Simulation summary

We ran LDA on the (100) surface of PtPdF$_8$ (No. 5) (6.7 Å film) and found that its EA is 8.9 eV.

When the (11$\bar{2}$0) surface of AgCu$_2$Sn (No. 187) (8.1 Å film) is calculated with r²SCAN+D3(BJ), the theoretical energy gap is 0.0 eV.

When Al$_2$GaAs$_3$ (No. 36) is calculated with PBE, the atomic volume is 24 Å^3/atom.

When Ga$_{Te}^{0}$ in a sheet of InGaSeTe (36-atom cell) is calculated with PBE, the thickness excluding van der Waals radii is 5.248 Å, the average nearest-neighbor outward relaxation at the defect site is 0.059 Å and the displacement d$_{max}$ of the most displaced host atom is 0.085 Å.

When CuRh (P4/mmm) is calculated with PBEsol, the direction-averaged ω$_p$ is 6.809 eV, the in-plane Drude plasma frequency is 7.242 eV, the Drude plasma energy ħω_p along the c axis is 5.850 eV, the direction-averaged ρλ is 4.422 10⁻¹⁶ Ω m², the basal-plane ρλ is 4.018 10⁻¹⁶ Ω m² and the bulk resistivity × MFP, c direction is 5.538 10⁻¹⁶ Ω m².

We ran PBEsol on MgV$_2$O$_6$ (No. 12) and found that its formation energy is -2.4 eV/atom. As measured, it has a formation enthalpy of -2208.3 kJ/mol (298 K).

We ran PBE+D3(BJ) on V$_{Se}^{0}$ (next to 1 Pt and 2 Ti) in TiPtSe$_2$Te$_2$ (No. 6) (24-atom cell, from the pure elements) and found that its energy of formation is 2.5 eV.

When SnSiO4 (P2) is calculated with r²SCAN+rVV10 (remark: doubtful), the orientationally averaged effective hole mass (harmonic average) is 4.680 m_e.

When CrAu3 (Pm-3m) is calculated with PBEsol, the elastic Debye temperature θ$_D$ is 184.7 K.

When LaNi$_2$SnSi (No. 107) is calculated with MACE-MPA-0 (machine-learned potential), the formation energy is -0.6 eV/atom.

When the (010) surface of Hf$_4$CN$_3$ (No. 12) (4.8 Å film) is calculated with PBEsol, the surface energy γ is 3.4 J m-2.

We ran r²SCAN+SOC on V$_{Al}^{0}$ in ThAl$_3$ (No. 194) (24-atom cell) and found that its DOS within ~0.4 eV of E$_F$ is 0.413 states/eV per atom.